DFT results

C6H14AgN4O12 (P-1, #2) / rVV10 / calculated band gap 0.00 eV
Cs2SCl4Br2 (I4/mmm, #139) / HSE06 / calculated smallest direct gap 3.013 eV / hole mass (harmonic mean over directions) 1.884 m_e / shear modulus (Hill average) 5.31 GPa / Young's modulus (Hill average) 13.39 GPa / elastic constant C11 18.78 GPa / elastic constant C12 5.07 GPa
GaIn5Se6 (Cm, #8), +2% (001) biaxial strain / optPBE-vdW (remark: doubtful: the gap is so narrow that the bands may be crossed or inverted) / calculated smallest direct gap 0.084 eV
ZnGeP2 (zinc germanium diphosphide) (Fdd2, #43) / r²SCAN+rVV10 / onset of strong absorption (10 per μm) 2.349 eV / reflectance at 589 nm 36.42 % / refractive index at 589 nm 4.041 / extinction coefficient at 589 nm 0.099 / refractive index at 193 nm 1.629 / extinction coefficient at 193 nm 2.713 [expt.: ZnGeP2 (chalcopyrite, I-42d): refractive index = 3.09]
MnMg6As2 (P-62m, #189), ordered, space group P-62m, 42% unlike pairs / HSE06 (remark: not the ground state; doubtful: it includes the strain energy of another functional's geometry) / energy of formation -0.21 eV per atom
ordered AlP0.8Sb0.2 (R3m, #160) / r²SCAN+D3(BJ) (remark: doubtful: it includes the strain energy of another functional's geometry) / energy of formation -0.56 eV per atom
PtSn2S3Se3 (P3m1, #156), +1.6% biaxial strain in (0001), no Poisson relaxation / HSE06+D3 / calculated smallest direct gap 1.953 eV / energy relative to the unstrained cell 6.251 meV/atom / mean in-plane stress, positive in tension 2.677 GPa
PtEuAs2 (Cmcm, #63) / r2SCAN / net moment 1.71 μB per atom
ZnTiSc2N (P4/mmm, #123), uniaxial [001] strain of -3% / PBEsol / density of states within about 0.2 eV of the Fermi level 0.590 states/eV per atom / energy relative to the unstrained cell 13.15 meV/atom / uniaxial stress, positive in tension -8.975 GPa
PbMn3 (P4mm, #99) / rSCAN (remark: doubtful: it includes the strain energy of another functional's geometry) / energy of formation 0.14 eV per atom
LaScCu2Ni2 (P-3m1) / revTPSS / density of states within about 0.2 eV of the Fermi level 0.630 states/eV per atom
C3H5I5NNb (Pna21, #33) / r²SCAN+rVV10 / energy of formation -0.40 eV per atom